crystal  case  functional  remark  result
amorphous In-Ga-Zn oxide (In:Ga:Zn = 10:1:1)  O atom (neighbours In at 2.07 Å (which has 5 O), In at 2.08 Å (5 O), In at 2.17 Å (6 O); 2.62 Å from the defect) at an O vacancy (charge 0; the missing O was bonded to 3 In and 1 Zn; nearest metals In at 2.1 Å, In at 2.1 Å, Zn at 2.6 Å, In at 2.9 Å and Zn at 3.7 Å), 1 eV broadening, energy scale calibrated to ZnO's measured peak  r²SCAN with half a core hole  such values missed their lab check; a learned potential made the glass  oxygen K-edge photoabsorption onset (defined by σ reaching 0.25 Mb) 530.99 eV; intensity-weighted mean energy of the O K-edge absorption (528–548 eV) 538.24 eV; O K-edge NEXAFS peak position (1st of 2) 533.0 eV; photon energy of O K-edge absorption peak 2 of 2 539.0 eV
substitutional fluorine impurity (F_O) in an amorphous oxide of Ga and Zn in the atomic ratio 2:1  at an O site originally bonded to Ga at 1.84 Å, Ga at 1.88 Å, Zn at 1.96 Å, Fermi level at the conduction band minimum, against ½F2 and ½O2  HISS  a learned potential made the glass; not checked against measurements; one site in one model  E^f (q = -1) 0.50 eV